DFT results

According to HSE06, on the structure from r2SCAN+rVV10, of the electrons alone, at long wavelengths, C2N2S2Sr [C2/m] has a HSE06 refractive index of 1.794 and a Δn (HSE06) of 0.494. At the HSE06, on the structure from r2SCAN+rVV10, of the electrons alone, at long wavelengths level, AlO4P [I-43d] shows a HSE06 refractive index of 1.450 and a Δn (HSE06) of 0.000. When AlO4P (berlinite, P3121) is measured, the refractive index is 1.524 (at 589 nm). At the HSE06, on the structure from r2SCAN, of the electrons alone, at long wavelengths level, BeF5Lu [P4/n] shows a HSE06 refractive index of 1.405 and a Δn (HSE06) of 0.005. At the HSE06, on the structure from r2SCAN, of the electrons alone, at long wavelengths level, BH2O5V [Cc] shows a HSE06 refractive index of 1.946 and a Δn (HSE06) of 0.195. According to HSE06, on the structure from r2SCAN, of the electrons alone, at long wavelengths, AlF4Na [P2_1/m] has a HSE06 refractive index of 1.364 and a Δn (HSE06) of 0.011. According to HSE06, on the structure from r2SCAN, of the electrons alone, at long wavelengths, Br3OW [Immm] has a HSE06 refractive index of 2.271 and a Δn (HSE06) of 0.443.